We ran HISS on the (010) surface of ScCoP (Pnma) (5.6 Å film) and found that its density of states within about 0.2 eV of the Fermi energy is 0.456 states/eV per atom.

We ran HSE06+D3(BJ) on a neutral missing nitrogen atom (Va_N) (site 1 of 3) in triclinic VS2N3Br2 (P-1) (32-atom cell) and found that its total spin magnetic moment of the cell is 1 μ_B and its largest on-site spin moment is 0.955 μ_B.

When the (0001) surface of MgNi3 (P63/mmc) (4.1 Å film) is calculated with SOGGA (remark: doubtful: it includes the strain energy of another functional's geometry), the surface energy is 1.81 J m-2.

When Ag2HgSnSTe3 (Cm) is calculated with DFT (r2SCAN), the a is 8.811 Å, the length of lattice vector b is 9.010 Å and the c-axis length is 7.679 Å.